[vdW-DF-C09] Cd2Pb2SSe2Te [Amm2] (remark: doubtful): mean electron mass = 0.28 electron masses
[TASK] MgSiN2 [Cm], on the lattice of MgGeN2: mean electron mass = 0.33 electron masses
[rev-vdW-DF2] GeH₃Cl (monochlorogermane) [Cmc2₁], at 3 GPa: mean electron mass = 0.46 electron masses
[rev-vdW-DF2] COS (carbonyl sulphide) [R3m], biaxially strained by +2% in the (10-10) plane, cell otherwise fixed (remark: doubtful): mean electron mass = 2.02 electron masses
[DFT-HSE06] La4PtO8 [Cmmm]: mean electron mass = 0.52 electron masses
[r²SCAN+rVV10] sodium lanthanum tin oxide (NaLaSn₂O₆) [P4/mmm]: mean electron mass = 0.25 electron masses
[DFT-PBEsol] potassium thallium oxide (KTlO) [C2/m], ε_[100] = -0.8%, uniaxial: mean electron mass = 0.38 electron masses
[DFT-PBEsol] Cs₂Mg₂KTlTe₄ [Cm], shear strain of +1.5% between the [100] and [010] directions (remark: doubtful): mean electron mass = 0.41 electron masses
[DFT-HSE06] MgAu₂SiSe₄ [I-42m]: mean electron mass = 0.10 electron masses
[WC] B1 aluminium nitride, ε_[001] = +1.5%, uniaxial: mean electron mass = 0.39 electron masses
[LAK] SrLa2SnO6 [R-3]: mean electron mass = 0.53 electron masses
[optB88-vdW] BaZnO₂ (barium zinc oxide) [P3₁21], biaxially strained by -0.8% in the (10-10) plane: mean electron mass = 0.37 electron masses